Crystal & Space group & Method & Energy of formation [eV/atom] \\
\hline
RbBiMo2O8 (rubidium bismuth molybdate) & Pccm & DFT (r2SCAN) & -2.05 \\
LaThBeSi3 & Imm2 & r2SCAN+rVV10 & -0.69 \\
TaI2Cl2 & Immm & optB86b-vdW & -1.01 \\
HfBr2F2 & I4/mmm & r2SCAN+D4 & -2.78 \\
Sc2Ni2Sn & P4/mbm & r2SCAN+rVV10 & -0.61 \\
YFe2Al10 & Cmcm & DFT (r2SCAN) & -0.30 \\
NaZnN3Te & Aem2 & DFT (r2SCAN) & 0.52 \\
Rb2MgBiBr & P4/nmm & rev-vdW-DF2 & -1.02 \\
NaInSe2 & R-3m & r2SCAN+rVV10 & -1.01 \\
LiLaSn & P6_3mc & DFT (r2SCAN) & -0.79 \\
ordered LuCr2Ga0.5Al0.5 & R-3m & r2SCAN+rVV10 & -0.21 \\
Cs4Ag3AuI8 & P1 & r2SCAN+rVV10 & -0.99 \\